Computed values

crystal, system, theory, remark, ²H NMR quadrupolar coupling parameter C_Q [MHz], ηQ
amorphous-phase InGaZnO4, "H atom (of a hydroxyl; nearest O at 0.983 and 1.80 Å; its O has Ga at 2.02 Å (which has 5 O), In at 2.28 Å (6 O), In at 2.33 Å (5 O)) at interstitial H (charge +1; as a hydroxyl; nearest metals In at 2.5 Å, In at 2.7 Å, In at 2.7 Å, Ga at 2.7 Å and Ga at 2.8 Å)", LAK on r2SCAN geometries, "such values missed their lab check, which had only other elements; a learned potential made the glass", 0.239, 0.07
"amorphous multicomponent oxide with In, Ga and Zn cations in a mole ratio of 2:1:2", "H atom (neighbours Ga at 1.67 Å (which has 3 O), Zn at 1.75 Å (3 O); nearest O at 2.64 and 2.67 Å) at an O vacancy holding one H (charge -1; as H on metal; the missing O was bonded to 2 Ga and 1 Zn; nearest metals Zn at 1.7 Å, Ga at 1.8 Å, Ga at 2.6 Å, Zn at 2.9 Å and In at 3.2 Å)", HSE06 on r2SCAN geometries, "such values missed their lab check, which had only other elements; a learned potential made the glass; it may ionize in a larger cell; metals trap two of the electrons, and in HSE06 such forms are almost never as stable as charge +1; includes a lasting rearrangement of the glass", 0.074, 0.18
amorphous InZnO_x (In/Zn = 1/2), "H atom (neighbours Zn at 1.83 Å (which has 3 O), In at 1.95 Å (4 O), In at 2.16 Å (5 O); nearest O at 2.72 and 2.75 Å) at an O vacancy holding one H (charge +1; as H on metal; the missing O was bonded to 2 In and 2 Zn; nearest metals Zn at 1.9 Å, In at 2.1 Å, In at 2.3 Å, Zn at 2.9 Å and Zn at 3.5 Å)", HSE06 on r2SCAN geometries, "such values missed their lab check, which had only other elements; a learned potential made the glass; the sign means little, as η is near 1", 0.034, 0.93
"amorphous multicomponent oxide with In, Ga and Zn cations in a mole ratio of 2:1:1", "H atom (of a hydroxyl; nearest O at 0.976 and 2.28 Å; its O has Ga at 1.96 Å (which has 4 O), Ga at 2.20 Å (5 O), In at 2.37 Å (5 O)) at interstitial H (charge -1; as a hydroxyl; nearest metals Ga at 2.5 Å, Ga at 2.6 Å, In at 2.8 Å, Ga at 3.1 Å and Ga at 3.1 Å)", HSE06 on r2SCAN geometries, "such values missed their lab check, which had only other elements; a learned potential made the glass; it may ionize in a larger cell; metals trap two of the electrons, and in HSE06 such forms are almost never as stable as charge +1; includes a lasting rearrangement of the glass", 0.271, 0.01
amorphous InGaO_x (In/Ga = 2/1), "H atom (neighbours In at 1.88 Å (which has 5 O), In at 1.96 Å (5 O); nearest O at 2.54 and 2.58 Å; H at 2.28 Å) at an O vacancy holding two H (charge 0; as two H on metals; the missing O was bonded to 3 In and 1 Ga; nearest metals Ga at 1.9 Å, In at 2.2 Å, In at 2.3 Å, In at 2.5 Å and In at 3.4 Å)", LAK on r2SCAN geometries, "such values missed their lab check, which had only other elements; a learned potential made the glass", 0.044, 0.66
amorphous Ga-Zn oxide (Ga:Zn = 1:5), "H atom (of a hydroxyl; nearest O at 0.988 and 1.80 Å; its O has Zn at 1.93 Å (which has 4 O), Zn at 2.06 Å (4 O)) at interstitial H (charge -1; as a hydroxyl; nearest metals Zn at 2.4 Å, Zn at 2.4 Å, Zn at 2.6 Å, Zn at 2.6 Å and Zn at 3.3 Å)", LAK on r2SCAN geometries, "such values missed their lab check, which had only other elements; a learned potential made the glass; it may ionize in a larger cell; metals trap two of the electrons, and in HSE06 such forms are almost never as stable as charge +1; includes a lasting rearrangement of the glass", 0.227, 0.03
amorphous InGaO_x (In/Ga = 1/1), "H atom (neighbours Ga at 1.70 Å (which has 3 O), Ga at 1.72 Å (3 O); nearest O at 2.67 and 2.73 Å) at an O vacancy holding two H (charge +2; as one H on metal and a hydroxyl; the missing O was bonded to 1 In and 2 Ga; nearest metals Ga at 1.8 Å, Ga at 1.9 Å, In at 2.4 Å, Ga at 3.4 Å and In at 3.8 Å)", HSE06 on r2SCAN geometries, "such values missed their lab check, which had only other elements; a learned potential made the glass", 0.086, 0.27
"amorphous multicomponent oxide with In, Ga and Zn cations in a mole ratio of 1:3:2", "H atom (of a hydroxyl; nearest O at 0.970 and 2.72 Å; its O has Ga at 1.89 Å (which has 4 O), Zn at 2.10 Å (4 O)) at interstitial H (charge +1; as a hydroxyl; nearest metals Ga at 2.3 Å, Zn at 2.4 Å, Ga at 3.3 Å, Zn at 3.3 Å and Zn at 3.4 Å)", HSE06 on r2SCAN geometries, "such values missed their lab check, which had only other elements; a learned potential made the glass", 0.292, 0.09
amorphous Ga2O3, "H atom (neighbours Ga at 1.68 Å (which has 2 O), Ga at 1.90 Å (4 O); nearest O at 2.32 and 2.45 Å) at an O vacancy holding one H (charge -1; as H on metal; the missing O was bonded to 4 Ga; nearest metals Ga at 1.2 Å, Ga at 1.5 Å, Ga at 3.2 Å, Ga at 3.4 Å and Ga at 3.4 Å)", HSE06 on r2SCAN geometries, "such values missed their lab check, which had only other elements; a learned potential made the glass; metals trap two of the electrons, and in HSE06 such forms are almost never as stable as charge +1", 0.065, 0.27
amorphous In-Zn oxide (In:Zn = 2:1), "H atom (of a hydroxyl; nearest O at 0.967 and 2.45 Å; its O has In at 2.21 Å (which has 6 O), In at 2.28 Å (6 O)) at an O vacancy holding two H (charge +2; as one H on metal and a hydroxyl; the missing O was bonded to 2 In and 2 Zn; nearest metals In at 2.0 Å, Zn at 2.1 Å, In at 2.7 Å, Zn at 3.3 Å and Zn at 3.4 Å)", LAK on r2SCAN geometries, "such values missed their lab check, which had only other elements; a learned potential made the glass", 0.305, 0.01
"amorphous multicomponent oxide with In, Ga and Zn cations in a mole ratio of 10:1:1", "H atom (of a hydroxyl; nearest O at 0.992 and 1.85 Å; its O has Zn at 1.97 Å (which has 4 O), In at 2.28 Å (6 O), In at 2.45 Å (6 O)) at interstitial H (charge -1; as a hydroxyl; nearest metals In at 2.6 Å, Zn at 2.6 Å, In at 2.7 Å, In at 2.8 Å and Zn at 2.9 Å)", r2SCAN, "such values missed their lab check, which had only other elements; a learned potential made the glass; it may ionize in a larger cell; metals trap two of the electrons, and in HSE06 such forms are almost never as stable as charge +1", 0.216, 0.03
"amorphous multicomponent oxide with In, Ga and Zn cations in a mole ratio of 1:1:2", "H atom (neighbours Zn at 1.58 Å (which has 3 O), In at 2.14 Å (5 O); nearest O at 2.38 and 2.67 Å) at an O vacancy holding one H (charge -1; as H on metal; the missing O was bonded to 1 In and 2 Zn; nearest metals Zn at 1.6 Å, Zn at 1.9 Å, In at 2.0 Å, Zn at 3.0 Å and Zn at 3.1 Å)", HSE06 on r2SCAN geometries, "such values missed their lab check, which had only other elements; a learned potential made the glass; it may ionize in a larger cell; metals trap two of the electrons, and in HSE06 such forms are almost never as stable as charge +1", 0.076, 0.07
amorphous In-Ga oxide (In:Ga = 3:1), "H atom (neighbours Ga at 1.61 Å (which has 3 O), In at 1.98 Å (5 O); nearest O at 2.70 and 2.77 Å) at an O vacancy holding two H (charge 0; as two H on metals; the missing O was bonded to 1 In and 2 Ga; nearest metals Ga at 1.8 Å, In at 2.2 Å, Ga at 2.5 Å, Ga at 2.9 Å and Ga at 3.5 Å)", LAK on r2SCAN geometries, "such values missed their lab check, which had only other elements; a learned potential made the glass", 0.075, 0.30
amorphous InZnO_x (In/Zn = 1/3), "H atom (neighbours Zn at 1.58 Å (which has 3 O), In at 1.99 Å (5 O), Zn at 2.23 Å (3 O); nearest O at 2.77 and 2.83 Å; H at 2.15 Å) at an O vacancy holding two H (charge 0; as two H on metals; the missing O was bonded to 1 In and 3 Zn; nearest metals Zn at 1.9 Å, Zn at 2.1 Å, Zn at 2.2 Å, In at 2.3 Å and Zn at 3.0 Å)", r2SCAN, "such values missed their lab check, which had only other elements; a learned potential made the glass", 0.067, 0.42
"amorphous multicomponent oxide with In, Ga and Zn cations in a mole ratio of 3:1:1", "H atom (neighbours Zn at 1.62 Å (which has 3 O), In at 2.00 Å (5 O); nearest O at 2.52 and 2.53 Å) at an O vacancy holding one H (charge -1; as H on metal; the missing O was bonded to 2 In and 1 Zn; nearest metals Ga at 1.1 Å, Zn at 1.8 Å, Zn at 2.0 Å, In at 3.3 Å and Zn at 3.4 Å)", r2SCAN, "such values missed their lab check, which had only other elements; a learned potential made the glass; it may ionize in a larger cell; metals trap two of the electrons, and in HSE06 such forms are almost never as stable as charge +1", 0.055, 0.40